Calculated properties

triclinic AgNpO2(SeO3) (P-1, #2) | r2SCAN | hole mass (along a): 35 m_e
orthorhombic ZnPd(NH3)4(C2O4)2·4H2O (I222, #23) | r²SCAN+rVV10 | electron density of states mass: 11 m_e | effective density of conduction states at 300 K: 9.2e+20 per cm³ | distance to the next conduction band: 0.00 eV | hole mass: 14 m_e | hole density of states mass: 14 m_e | effective density of valence states at 300 K: 1.3e+21 per cm³